Computed values

compound  system  theory  remark  electron-impact TICS at 50 eV [Å²]  electron-impact TICS at 70 eV [Å²]  electron-impact TICS at 100 eV [Å²]  electron-impact TICS at 200 eV [Å²]  electron-impact TICS at 500 eV [Å²]  electron-impact TICS at 1000 eV [Å²]
gaseous InH(OEt)  name: ethoxohydridoindium  binary-encounter-Bethe (BEB) theory on G0W0 levels//ωB97X-D3(BJ)  not checked against measurements  12.0  12.8  12.6  10.3  6.27  3.87